[r2SCAN shifted to the HSE06 gap] monoclinic RbYSiO₄ (space group P2₁/m): n (E ∥ b, λ = 589 nm) = 1.67, RI at 589 nm (close to the ab-plane normal) = 1.67, refractive index at 589 nm for light polarized at 4° to a = 1.71
[r2SCAN+rVV10 shifted to the HSE06 gap] triclinic C₁₀H₅ClO₃ (space group P1̄): RI at 589 nm (vibration direction 17° from b) = 1.55, refractive index at 589 nm for light polarized at 16° to a = 2.06, index of refraction at 589 nm for light polarized 15° from the c-axis = 2.19
[r2SCAN shifted to the HSE06 gap] monoclinic NaCuScCl₅ (space group C2/c): index of refraction at 589 nm for light polarized 18° from the c-axis = 1.84, refractive index at 589 nm for light polarized at 41° to a = 1.94, n (E ∥ b, λ = 589 nm) = 1.96
[r2SCAN shifted to the HSE06 gap] tetragonal NaTbF₄ (space group I4₁/amd): no(589 nm) = 1.47, index of refraction for c-polarized light (589 nm) = 1.48 [observed: NaTbF4 (hexagonal, P-6): refractive index 1.486 (in the basal plane), refractive index 1.506 (along c)]